orthorhombic Na5Au3Hf4O12 (Cmcm)
functional: DFT (r2SCAN)
formation energy from the elements: -2.5 eV per atom

orthorhombic Mg2IrO4 (Imma)
functional: DFT (r2SCAN)
formation energy from the elements: -2.0 eV per atom

rhombohedral Zr4MoC5 (R-3m)
functional: DFT (r2SCAN)
formation energy from the elements: -0.8 eV per atom

rhombohedral magnesium metastannate (R3c)
functional: DFT (r2SCAN)
formation energy from the elements: -2.3 eV per atom

monoclinic Ba8GdZrTi5TaO24 (Cm)
functional: DFT (r2SCAN)
formation energy from the elements: -3.4 eV per atom

Rb2Ta2MoTeO12 (C2)
functional: hybrid DFT (HSE06)
formation energy from the elements: -2.2 eV per atom

monoclinic Ge3As2Te6 (Cm)
functional: rev-vdW-DF2
formation energy from the elements: 0.0 eV per atom

CaZr(PO4)2 (I-4m2)
functional: DFT (r2SCAN)
formation energy from the elements: -3.1 eV per atom